Computed values

Formula, Symmetry, Case, Method, Remark, Result, experiment
monoclinic Be₂₄HfMn, #12, -, r²SCAN, -, density of states within about 0.4 eV of the Fermi level 0.182 states/eV per atom; spin polarisation near the Fermi level -0.53 %; largest spin moment on one atom 3.176 μB, -
hexagonal CuPSr, #194, -, r2SCAN+D3(BJ)-ATM, -, density of states within about 0.4 eV of the Fermi level 0.098 states/eV per atom, -
β-gallium nitride(110), -, film thickness 7.9 Å, PBEsol, -, ionization potential 5.8 eV, GaN (P63mc): ionisation energy 7.5 eV (p-type; sum of electron affinity and band gap)
trigonal C₂MoSi, #156, -, rSCAN, -, density of states within about 0.4 eV of the Fermi level 0.440 states/eV per atom, -
orthorhombic InN₃Sc₂, #71, "substitutional Zr on the Sc site (Zr_Sc), doped with 10% zirconium", PBEsol, -, computed widest gap near the Fermi level 1.052 eV; computed gap between filled and empty levels 0.000 eV, -
Mo2S3Se, P3m1, "neutral S-on-Mo antisite (next to 6 S), 24-atom cell", LDA, doubtful, net spin moment of the cell 0.374 μB; largest spin moment on one atom 0.077 μB, -
pyrite-type platinum diarsenide, -, "substitutional Co on the Pt site (Co_Pt), 1-in-8 replacement", PBEsol, doubtful, substitution energy 0.9 eV, -
monoclinic ordered Sc₀.₈Al₀.₂N, #12, "neutral missing Sc atom (v_Sc) (site 1 of 2), 30 atoms per supercell", PBE, -, largest spin moment on one atom 0.119 μB, -
orthorhombic ordered GaAs₀.₄Sb₀.₆(100), #44, film thickness 6.3 Å, WC, doubtful: it includes the strain energy of another functional's geometry, surface energy 0.6 J/m², -
monoclinic Si₁₁Sn, #8, "substitutional Ga on the Si site (Ga_Si) (site 1 of 11), doped with 4.55% gallium", r²SCAN, -, lattice constant a 20.39 Å; lattice constant b 3.898 Å; lattice constant c 6.796 Å; mean distance from the doped site to its 4 nearest neighbours 2.402 Å; change in volume per atom 0.428 %, -
cubic InKSn, #216, "neutral K on the In site (K_In), 24-atom supercell, referenced to the pure elements", PBE, -, defect formation energy 1.3 eV, -
beta-magnesium chloride, #164, "nanosheet, 4 ML", LDA, -, cleavage energy 0.2 J/m², -
rhombohedral C₂HfTa(112̄0), #166, film thickness 6.4 Å, PBEsol, -, mean distance to the nearest neighbour 2.111 Å; distance between the film's outermost nuclei 4.723 Å; shortest distance between two atoms 2.047 Å, -
Ca2ZrTiO6, I4/m, -, MACE-MPA-0 (machine-learned potential), -, highest zone-centre vibration of the computed cell 799.0 cm⁻¹, -
rhombohedral GaInS₃, #161, "neutral missing In atom (v_In), 30 atoms per supercell", r²SCAN, doubtful, net spin moment of the cell 3 μB, -
orthorhombic ordered Ge₀.₂₅Si₀.₇₅O₂, #65, -, PBE+D3(BJ), -, computed widest gap near the Fermi level 3.921 eV; computed gap between filled and empty levels 3.921 eV, -
hexagonal ordered W₀.₇₅Mo₀.₂₅S₂, #187, "neutral Mo on the W site (Mo_W) (site 1 of 2), 48 atoms per supercell", PBE+D3(BJ), -, mean outward shift of the defect site's first shell of neighbours -0.002 Å; largest shift of a host atom 0.005 Å, -
B2 TiRu, Pm-3m, "(110) surface, 10.9 Å film", PBE, -, mean distance to the nearest neighbour 2.617 Å; distance between the film's outermost nuclei 8.736 Å; shortest distance between two atoms 2.541 Å, -
InCu3O2, R-3m, "N substituting for O, 1 in 8", PBE, doubtful: it includes the strain energy of another functional's geometry, substitution energy 2.3 eV, -
trigonal Ag₂Li, #164, -, PBE, -, elastic constant C13 33.44 GPa; elastic constant C33 97.40 GPa; elastic constant C44 17.67 GPa; Poisson's ratio (Hill average) 0.347; longitudinal speed of sound in a polycrystal 3.463 km/s; transverse speed of sound in a polycrystal 1.676 km/s, -
monoclinic S₂SeZn₃, #8, "substitutional P on the Se site (P_Se) (site 2 of 2), 1-in-6 replacement", PBE, doubtful, net spin moment of the cell 0.241 μB; largest spin moment on one atom 0.045 μB, -
YScIn2Al2N6, Pm, -, SevenNet-0+D3(BJ) (machine-learned potential), -, energy of mixing from ScInAlN3 and YInAlN3 in the P3m1 structure 8.995 meV/atom, -
tetragonal ordered Hf₀.₅Zr₀.₅O₂, #115, "neutral missing O atom (v_O) (next to 2 Zr), 24-atom supercell, referenced to the pure elements", r²SCAN, doubtful: it includes the strain energy of another functional's geometry, defect formation energy 6.5 eV, -
rhombohedral ordered In₀.₅Ga₀.₅Se₀.₅Te₀.₅, #160, "neutral Te on the In site (Te_In), biaxial ε_∥ = +1%, (0001) plane in the ordered lattice's basis, cell size 28 atoms, μ_i at pure-element values", PBE+D3(BJ), -, defect formation energy 1.8 eV, -